compound & space group & case & functional & remark & result \\
\hline
4H-SiC & P6$_3$mc & Be$_{Si}$–Ti$_{Si}$, on a hexagonal Si lattice site and a quasi-cubic Si lattice site, respectively, total spin moment 1 μB in the -1 charge state and 0 μB in the -2 charge state & HISS & the carrier changes its orbital on the way; from an extrapolated curve; such barriers missed their lab check, and real ones can be far lower & classical hole capture barrier at charge -2 from the configuration coordinate diagram 0.23 eV \\
ordered Hf$_{0.5}$Zr$_{0.5}$O$_2$ & Pc & Au$_{Hf}$, spin magnetic moments of 1 and 0 μB in charge states -4 and -5, respectively, metastable in charge state -4 & DD-r²SCAN & one charge is never the lowest (negative U); it has rearranged away from the named sites; an unsure charge correction; such values missed their lab check & emission linewidth at 0 K for electron capture by the -4 charge state 0.48 eV \\
oxygen interstitial close to the amorphous HfO$_2$/amorphous InGa$_3$Zn$_2$O$_8$ interface & - & 0.3 Å into amorphous InGa$_3$Zn$_2$O$_8$ from interface 1, bonded to 1 O + 2 Zn at charge +1 and to 2 Hf + 2 Zn at charge -2 & DFT-r2SCAN & one site in one model; a metastable level in HSE06; the glass itself may hold the carrier; includes a wider rearrangement of the stack; the same calculation in HSE06 missed its lab check & ε(0/-1) − E$_{VBM}$, a-InGa$_3$Zn$_2$O$_8$ 1.46 eV; ε(-1/-2) − E$_{VBM}$, a-InGa$_3$Zn$_2$O$_8$ 0.77 eV \\
gaseous SiH2Et & - & name: ethyldihydridosilicon & binary-encounter-Bethe (BEB) theory on G0W0 levels//ωB97X-D3(BJ) & not checked against measurements & electron energy E$_{max}$ at peak ionization cross section 64 eV \\
non-crystalline ZrO$_2$ & - & reaction Zr-O + H2S → Zr-SH + H-O of one molecule with one Zr-O bond, in the product, at one 1.96 Å Zr–O bond picked for a low product, with the attacked Zr bonded to 6 O, and the leaving O to 2 Zr at 146° to the bond & r²SCAN+rVV10 & a learned potential made the glass; other bonds change too & distance between the attacked Zr and the leaving O 2.56 Å; Zr(attacked)–S(molecule) distance 2.66 Å; separation of the migrating hydrogen from the molecule-derived sulfur 2.62 Å; leaving O–transferred H separation 0.99 Å \\
InGaAs2 & - & recoiling In atom, CuAu-ordered zinc blende structure, bonded to 4 As, 144-atom cell at 0 K, kicked along [0.59 -0.24 1], 47° from pointing at a bonded neighbour, on a line that passes 1.1 Å from the As atom 4.7 Å ahead, one trajectory after a recoil of 13.1 eV & r²SCAN molecular dynamics & - & recoil atom displacement after 834.42 fs 4.32 Å; recoil atom displacement after 1254.42 fs 4.05 Å \\
gas-phase protolysis TiCpCl3 + HI → TiCl3I + CpH & - & - & PBE0-D3(BJ)//ωB97X-D3(BJ) & the same calculation in ωB97M-V missed its lab check on activation energies & ΔH‡ (298 K, singlet path, vs. separated reactants) 131.9 kJ/mol \\
reaction SiH$_2$I$_2$* → SiH$_2$I* + I* on Si-terminated CoSi$_2$(111) precovered with 3.6 CO per nm² & - & surface cell area 1.12 nm² & harmonic transition-state theory on rev-vdW-DF2 & this method missed its lab check on clean surfaces' barriers & log10 k$_f$(200 °C) in s⁻¹ 8.2; log10 k$_f$(300 °C) in s⁻¹ 8.9; log10 k$_f$(400 °C) in s⁻¹ 9.4; log10 of the reverse reaction rate per site in s⁻¹ at unit coverages and 300 °C 2.8 \\
amorphous ternary oxide containing indium and gallium in a mole ratio of 1 to 5 & - & Ga atom (neighbours O at 1.82, 1.84, 1.85 and 1.87 Å; nearest metal In at 3.11 Å; 2.11 Å from the defect) at an O vacancy (charge +2; the missing O was bonded to 4 Ga; nearest metals Ga at 2.1 Å, Ga at 2.3 Å, Ga at 2.4 Å, Ga at 2.7 Å and Ga at 3.1 Å) & DFT-r2SCAN & not checked against measurements; a learned potential made the glass; includes a lasting rearrangement of the glass; without the cell's charged background, about 0.2 eV higher per unit of positive charge; with the core hole its sign may differ & Ga 1s binding energy shift in the initial-state approximation, relative to the Ga mean in the pristine film 0.56 eV; Ga 1s binding energy shift without final-state effects, relative to the same atom in the absence of the defect 0.65 eV \\
near-interface Ga vacancy in a pseudomorphic Al$_{0.5}$Ga$_{0.5}$N/GaN(0001) heterostructure & - & interface 2: N-polar GaN(000-1) against Al$_{0.5}$Ga$_{0.5}$N, site 1.6 Å into GaN with 4 N neighbours & DFT-HSE06 & one site in one model; this method missed its lab check & vertical transition level relative to the valence band maximum of GaN, q = 0 → -1 1.82 eV; E$_{rel}$ (q: 0 → -1, after the vertical transition) 0.48 eV; vertical transition level relative to the valence band maximum of GaN, q = -1 → 0 0.86 eV; E$_{rel}$ (q: -1 → 0, after the vertical transition) 0.49 eV; mass-weighted atomic displacement on charge capture or emission, ΔQ (0/-1) 1.5 amu^½ Å \\
Ni & Fm-3m & free-standing 1 nm thick (111) film, 5 atomic layers, 300 K, current along [1-21] & RPBE on rescaled PBEsol geometries & not checked against measurements & ballistic conductance per unit width 19.7 G₀/nm; Sharvin conductance per unit cross section G$_{Sh}$/A 1.49 ×10¹⁵ S/m²; area-normalized ballistic conductance relative to bulk 0.858; conductivity relative to bulk at the same constant relaxation time 0.881; majority-spin fraction of the ballistic conductance 32 % \\
diamond cubic Si & Fd-3m & Au on Si's site next to Sb on Si's site, charge +1, spin 1/2, about Cs symmetry, nucleus: Si with 3 Si at 2.31 to 2.40 Å and 1 Au at 2.41 Å, 4.02 Å from the atom with the most spin, mean of 2 alike & DD-PBE0 on HSE06 geometries & the ground state is unsure; the isotropic part lacks core polarization & ²⁹Si isotropic hyperfine coupling constant -9.35 MHz; ²⁹Si anisotropic hyperfine parameter b (with A∥ = a + 2b) -6.00 MHz \\
R-type 2L-BN in a sliding-induced stacking transition from Ab Bc to Ab Ca & - & stacking notation starts at the bottom, capitals mark anions & optB86b-vdW & not checked against measurements & τ$_{max}$ for interlayer sliding 278 MPa \\
substitutional Cl on the O site in amorphous Ga-Zn-O (Ga:Zn = 5:1) & - & at an O site with original Ga–O bond lengths of 1.85, 1.85 and 1.89 Å & DFT-r2SCAN & a learned potential made the glass; not checked against measurements; one site in one model; a lower form of another sort isn't counted & ΔE for filling V_O with ½Cl$_2$ (q = 0 → +1, E$_F$ = E$_{CBM}$, negative if favorable) -0.59 eV; ΔE for filling V_O with ½Cl$_2$ (q = +2 → +1, E$_F$ = E$_{CBM}$, negative if favorable) -0.44 eV \\
monoclinic Ga$_2$O$_3$ & - & Ca$_{Ga}$–V$_{Ga}$, on Ga bonded to 4 O at 1.84 Å on average and Ga bonded to 6 O at 2.00 Å on average, magnetization 2 μB per cell at charge 0 and 1 μB per cell at charge -1 & DFT-HSE06 & the same atoms are lower as another defect & acceptor ionization energy (0/-1) 1.69 eV; E$_c$ − ε(0/-1) 2.52 eV \\
NbC & Fm-3m & Os diffusing by the vacancy mechanism, substitutional on the C site, paired with V_C & PBEsol on r²SCAN geometries & the same calculation in r2SCAN missed its lab check; the ideal crystal is unstable in this method & activation energy for diffusion with a frozen-in vacancy concentration 2.27 eV \\
intact Al–O bond close to the Al$_2$O$_3$/In$_{0.5}$Ga$_{0.5}$As(001) interface with As termination & - & 1.0 Å into the amorphous Al2O3 from interface 1, the upper As-terminated (001) face of In0.5Ga0.5As against Al2O3, total charge 0, reaction: Al-O + HCl → Al-Cl + H-O & DFT-r2SCAN & one path at one site in one model; the bonds that change differ from those named; an end point may not be fully relaxed; not checked against measurements & E$_{FS}$ − E(site⁰) − E(HCl, gas) 0.06 eV \\
amorphous ternary oxide containing indium and zinc in a mole ratio of 5 to 1 & - & In atom (neighbours O at 2.07, 2.14, 2.17, 2.22 and 2.34 Å; H at 1.82 Å; nearest metal In at 3.17 Å; 1.82 Å from the defect) at interstitial H (charge -1; as H on metal; nearest metals In at 1.8 Å, In at 1.9 Å, Zn at 2.2 Å, Zn at 3.5 Å and In at 3.5 Å) & LAK on r²SCAN geometries & such values missed their lab check, which had only other elements; a learned potential made the glass; usually not the lowest form at this charge & ¹¹⁵In NMR quadrupolar coupling parameter C_Q 142 MHz; quadrupolar asymmetry 0.59 \\
amorphous In-Zn oxide (In:Zn = 1:3) & - & O atom (bonded to 1 In and 3 Zn; 3.36 Å from the defect) at interstitial H (charge +1; as a hydroxyl; nearest metals Zn at 2.3 Å, Zn at 2.5 Å, Zn at 2.5 Å, Zn at 2.5 Å and In at 2.6 Å) & DFT-r2SCAN & such values missed their lab check; a learned potential made the glass & ¹⁷O quadrupole coupling constant (C_Q) 3.56 MHz; quadrupolar asymmetry 0.64 \\
Zn4SeS3 & P-43m & Ge on S's site, an ordered alloy & DD-RSH-CAM & - & minimum Ge–S interatomic distance in charge state +4 2.44 Å; displacement of Ge from the lattice site in charge state +4 1.76 Å; minimum Ge–Zn interatomic distance in charge state +1 2.53 Å; displacement of Ge from the lattice site in charge state +1 0.14 Å; minimum Ge–Zn interatomic distance in charge state 0 2.48 Å; displacement of Ge from the lattice site in charge state 0 0.00 Å \\
subsurface interstitial N under the Al-terminated Al3Ta(110) surface & - & the most weakly bound atom of an adsorbed layer of 4.3 N atoms/nm² (3 per cell), with the others left on the surface, most stable site up to 2.15 Å deep & r²SCAN+rVV10 on rescaled rev-vdW-DF2 geometries & the same calculation in rev-vdW-DF2 missed its lab check on pure metals & E$_{rel}$ with respect to N_ads 0.08 eV \\
bare (100) face of TiN & - & N atom (bonded to 2 C and Sn, and to Ti of the surface) of intact adsorbed Sn(NMe2)4, 0.86 nm⁻² coverage & RPBE ΔSCF on r²SCAN+rVV10 geometries & not checked against measurements; at best metastable, as a reacted form is lower & Fermi-referenced nitrogen 1s binding energy plus the adsorbate-free surface's work function, minus the 1s binding energy of nitrogen bonded to 2 C and Sn in gaseous Sn(NMe2)4 -1.09 eV \\
amorphous ternary oxide containing indium and gallium in a mole ratio of 1 to 2 & - & mean spectrum of 8 random O atoms, sample 5, generated by quenching, no defect introduced, smeared by 1 eV, energy axis anchored to the peak position measured for ZnO & r²SCAN with half a core hole & such values missed their lab check; a learned potential made the glass & O K-edge XANES onset energy at σ = 0.25 Mb 532.03 eV; center of gravity of the O K-edge absorption from 528 to 548 eV 538.84 eV; position of the 1st of 2 absorption peaks at the O K edge 534.3 eV; O K-edge absorption peak energy (2nd of 2 peaks) 536.6 eV \\
rutile SnO2 & P42/mnm & vanadium (V, which isn't a vacancy) on Sn's site, charge 0, spin 1/2, about D2h symmetry, nucleus: Sn with 6 O at 2.05 to 2.10 Å, 3.69 Å from the atom with the most spin, mean of 4 alike & r²SCAN on HSE06 geometries & the isotropic part lacks core polarization & a$_{iso}$(¹¹⁹Sn) -23.8 MHz; anisotropic part (A∥ − a)/2 of the ¹¹⁹Sn hyperfine interaction -0.56 MHz \\
Ta transport along the Σ11 (113)/[1-10] symmetric tilt grain boundary in face-centred cubic Ir & - & - & RPBE & the same calculation in r2SCAN missed its lab check & energy barrier for migration along [1-10] of the pair formed by Ta on an Ir site and an Ir vacancy 1.31 eV; energy barrier for migration along [33-2] of the pair formed by Ta on an Ir site and an Ir vacancy 2.44 eV \\
CHCHCC surface species on a Ni$_2$Al$_3$(10-11) slab with aluminum termination & - & - & RPBE//rev-vdW-DF2 & the same calculation in rev-vdW-DF2 missed its lab check & formation energy relative to CH$_4$(g) and H$_2$(g) 5.84 eV \\
interstitial S beneath the Ni-terminated (100) surface of δ-Ni$_2$Si & - & in the b < a < c setting, S surface density 1.9 atoms/nm², most stable site at depth d, 2.15 Å ≤ d ≤ 4.3 Å & rev-vdW-DF2 & a host atom moved far off its site; metastable, as a structure with a displaced host atom lies over 1 eV lower & maximum host-atom displacement Δr$_{max}$ 1.24 Å; lattice distortion energy of the host 2.95 eV \\
B-Nb2O5 & C2/c & interstitial K & DFT-HSE06 & a lower state may be missing; a further charge may be stable; this method missed its lab check & upper limit of the stable charge-state range 1 e; lowest stable net charge 0.00 e \\
pristine Ru(0001) & - & ordered monolayer of the sulfonic acid C10H5F17O3S (R-SO3H → RSO3* + ½ H2, R = 1H,1H,2H,2H-perfluorodecyl), grafting density 3.17 molecules/nm², 2 per simulation cell & rev-vdW-DF2 & - & no. of gauche bonds in tails 0 per cell; mean number of adsorbate–substrate bonds 3 per molecule; average length of the bonds between the molecule's oxygen and surface ruthenium 2.23 Å \\
amorphous Ga-Zn oxide (Ga:Zn = 1:1) & - & O atom (bonded to 1 Ga and 3 Zn; 2.93 Å from the defect) at an O vacancy with one H 2.8 Å away (charge -1; as H on metal; the missing O was bonded to 2 Ga and 1 Zn; the metals nearest to the vacant site are Ga at 1.5 Å, Zn at 1.9 Å, Ga at 2.1 Å, Zn at 3.3 Å and Ga at 3.4 Å) & LAK on r²SCAN geometries & such values missed their lab check; a learned potential made the glass; metals trap two of the electrons; the sign means little, as η is near 1 & ¹⁷O quadrupole coupling constant (C_Q) -2.99 MHz \\
In-Ga-Zn oxide (amorphous, 1:2:1 metal atomic ratio) & - & Ga atom (bonded to 5 O; 3.99 Å from the defect) at an O vacancy holding one H (charge +1; as H on metal; the missing O was bonded to 2 In and 1 Ga; nearest metals Ga at 1.9 Å, In at 2.3 Å, In at 2.3 Å, Zn at 3.0 Å and In at 3.7 Å) & DFT-r2SCAN & such values missed their lab check; a learned potential made the glass & ⁷¹Ga C_Q -18.4 MHz; quadrupolar asymmetry 0.30 \\
gaseous SiCl2(CO) & - & name: carbonyldichlorosilicon & binary-encounter-Bethe (BEB) theory on G0W0 levels//ωB97X-D3(BJ) & not checked against measurements & ⟨σ$_{ion}$ v⟩ for Maxwellian electrons at kT_e = 2 eV 3.3e-16 m³/s; ⟨σ$_{ion}$ v⟩ for Maxwellian electrons at kT_e = 3 eV 2.8e-15 m³/s; ⟨σ$_{ion}$ v⟩ for Maxwellian electrons at kT_e = 5 eV 1.8e-14 m³/s; ⟨σ$_{ion}$ v⟩ for Maxwellian electrons at kT_e = 10 eV 9.4e-14 m³/s \\